First-principles data

When CsFeO₂ in P2₁3 is calculated with r²SCAN+U, the density is 4.84 g/cm³ and the energy above competing phases is -106 meV/atom.
When Al(NO3)2F in P21/c is calculated with r²SCAN+rVV10, the density is 2.42 g/cm³, the energy above competing phases is -17 meV/atom and the cohesive energy is 4.38 eV/atom.
We ran r²SCAN on Mg2ZrAu in P42/mmc and found that its density is 7.12 g/cm³, its energy above competing phases is 125 meV/atom, its cohesive energy is 3.42 eV/atom and its states at Fermi level is 0.64 per eV per atom.
We ran r²SCAN+rVV10 on MnSb₂Se₅ in P2₁/c and found that its density is 5.81 g/cm³, its energy above competing phases is 30 meV/atom, its cohesive energy is 3.23 eV/atom and its states at Fermi level is 0.16 per eV per atom.
When Cu₄MgO₈Rh₃ in R3̄m is calculated with r²SCAN, the density is 6.44 g/cm³, the energy above competing phases is -1 meV/atom, the cohesive energy is 4.59 eV/atom and the states at Fermi level is 0.35 per eV per atom.
When sodium hexafluoroantimonate in R3̄ is calculated with r²SCAN, the density is 3.55 g/cm³, the energy above competing phases is -193 meV/atom and the cohesive energy is 3.84 eV/atom.
When Cr2ZnGe in C2/m is calculated with r²SCAN, the density is 6.62 g/cm³, the energy above competing phases is 231 meV/atom, the cohesive energy is 2.90 eV/atom and the states at Fermi level is 0.36 per eV per atom.
When Ge₂S₆Si in Ibam is calculated with r²SCAN+rVV10, the density is 2.67 g/cm³, the energy above competing phases is 33 meV/atom and the cohesive energy is 3.97 eV/atom.
We ran r²SCAN on Ca₃O₅Zr in Pnma and found that its density is 3.81 g/cm³, its energy above competing phases is 99 meV/atom and its cohesive energy is 6.24 eV/atom.
When AgO₆PSc₂ in P1̄ is calculated with r²SCAN+rVV10, the density is 4.59 g/cm³, the energy above competing phases is 79 meV/atom and the cohesive energy is 6.09 eV/atom.
We ran r²SCAN on GaNbWO6 in P21/c and found that its density is 7.44 g/cm³, its energy above competing phases is 60 meV/atom and its cohesive energy is 6.16 eV/atom.
We ran r²SCAN on Mg3Sn in Pm-3m and found that its density is 3.60 g/cm³, its energy above competing phases is 51 meV/atom, its cohesive energy is 2.24 eV/atom and its states at Fermi level is 0.34 per eV per atom.
When Al₉Mn₂ in P2₁/c is calculated with r²SCAN, the density is 3.46 g/cm³, the energy above competing phases is 97 meV/atom, the cohesive energy is 3.60 eV/atom and the states at Fermi level is 0.44 per eV per atom.
We ran r²SCAN+rVV10 on Au₂MgS₂ in I4₁/a and found that its density is 5.72 g/cm³, its energy above competing phases is 242 meV/atom and its cohesive energy is 3.59 eV/atom.
When N₄TbTiV in P2₁/c is calculated with r²SCAN, the density is 5.78 g/cm³ and the energy above competing phases is 86 meV/atom.
We ran r²SCAN on Ni6Ga3GeAs2 in Pmn21 and found that its density is 8.15 g/cm³, its cohesive energy is 4.16 eV/atom and its states at Fermi level is 0.296 per eV per atom.
When Ir₉Mn₃Ru₄ in R3̄m is calculated with r²SCAN, the density is 17.16 g/cm³, the energy above competing phases is 53 meV/atom, the cohesive energy is 6.34 eV/atom and the states at Fermi level is 0.70 per eV per atom.
We ran r²SCAN on CoZnZr₃ in Cmcm and found that its density is 7.05 g/cm³, its energy above competing phases is 43 meV/atom, its cohesive energy is 4.87 eV/atom and its states at Fermi level is 0.63 per eV per atom.
We ran r²SCAN+rVV10 on AgMg₃Sb₃ in P3m1 and found that its density is 5.16 g/cm³, its energy above competing phases is 35 meV/atom, its cohesive energy is 2.75 eV/atom and its states at Fermi level is 0.13 per eV per atom.
We ran r²SCAN+rVV10 on Co2BPSe6 in P21/c and found that its density is 5.51 g/cm³, its energy above competing phases is -15 meV/atom and its cohesive energy is 3.94 eV/atom.
When Mg₃NTe₂ in P4/nmm is calculated with r²SCAN+rVV10, the density is 4.38 g/cm³, the energy above competing phases is 71 meV/atom and the cohesive energy is 3.43 eV/atom.
We ran r²SCAN+rVV10 on Bi₂MoO₅ in P1 and found that its density is 8.13 g/cm³.
We ran r²SCAN+rVV10 on AgAu₂BiO in P1 and found that its density is 13.04 g/cm³, its energy above competing phases is 47 meV/atom, its cohesive energy is 3.68 eV/atom and its states at Fermi level is 0.20 per eV per atom.
We ran r²SCAN+U on BaFeO₅Ta in R3̄m and found that its density is 7.49 g/cm³.